Simulation summary

The (0001) surface of La4Ir2O9 [P321] was studied in DFT-r2SCAN (remark: may be polar), where its γ_surf equals 1.05 J/m2.

Within DFT-r2SCAN, the (011) face of As1 Se2 Si1 Zr2 [#47] is found to have a γ_surf of 0.46 J/m2.

Within DFT-r2SCAN, the (102) face of Hf1 Si4 Ti1 [#38] (alternative slab cut) is found to have a γ_surf of 1.60 J/m2.

Within DFT-r2SCAN, the (114) face of Bi1 Pd5 Pt4 [#139] is found to have a γ_surf of 1.53 J/m2.

The (112) face of zircon-type tantalum borate was studied in DFT-r2SCAN, where its γ_surf equals 1.10 J/m2.

The (010) face of B9 Cr2 Mn7 Si2 [#63] was studied in DFT-r2SCAN, where its γ_surf equals 1.83 J/m2.

Within DFT-r2SCAN, the (100) surface of spinel CdGa2O4 [Fd-3m] is found to have a γ_surf of 1.24 J/m2.

The (211) face of La4 Si3 [#220] was studied in r²SCAN+rVV10, where its γ_surf equals 1.15 J/m2.

The (0001) face of Al2 O7 Si2 [#162] was studied in DFT-r2SCAN, where its γ_surf equals 1.74 J/m2.

The (114) face of As4 Ge1 Mg2 Sn1 [#121] was studied in r²SCAN+rVV10, where its γ_surf equals 0.73 J/m2.

Within DFT-r2SCAN, the (100) face of Tc3 W2 [#136] is found to have a γ_surf of 3.10 J/m2.

Within r²SCAN+rVV10, the (001) face of Hg3 Te4 Zn1 [#121] is found to have a γ_surf of 0.26 J/m2.

Within DFT-r2SCAN, the (101) face of Mg4 O18 Si7 [#66] is found to have a γ_surf of 1.26 J/m2.

The (210) surface of Ru2TaIn [Fm-3m] was studied in r²SCAN+rVV10, where its γ_surf equals 3.05 J/m2.

The (12-32) surface of Zr2WRe3 [R-3m] was studied in DFT-r2SCAN, where its γ_surf equals 3.13 J/m2.

Within DFT-r2SCAN, the (01-18) surface of CoBO3 [R-3c] (no spin) is found to have a γ_surf of 1.79 J/m2.

Within DFT-r2SCAN, the (011) face of Li1 N3 Zr2 [#71] is found to have a γ_surf of 1.29 J/m2.

The (110) face of Bi8 Ni4 Pb4 Rb1 [#4] (spin-restricted) was studied in DFT-r2SCAN, where its γ_surf equals 0.10 J/m2.

Within DFT-r2SCAN, the (211) face of Ca1 Ge3 Mg1 [#223] is found to have a γ_surf of 0.41 J/m2.

Within DFT-r2SCAN, the (001) face of Ir2 Ru3 V1 [#63] is found to have a γ_surf of 2.77 J/m2.

The (101) face of Ge1 Ni2 Si1 [#31] (spin-restricted) was studied in DFT-r2SCAN, where its γ_surf equals 1.51 J/m2.

The (112) surface of Cr3RuO6 [C2] was studied in DFT-r2SCAN (remark: may be polar), where its γ_surf equals 1.93 J/m2.

Within DFT-r2SCAN, the (311) surface of Mg6TiO8 [Fm-3m] (remark: may be polar) is found to have a γ_surf of 2.04 J/m2.

Within DFT-r2SCAN, the (101) face of Li1 Mo1 O6 V1 [#2] is found to have a γ_surf of 0.30 J/m2.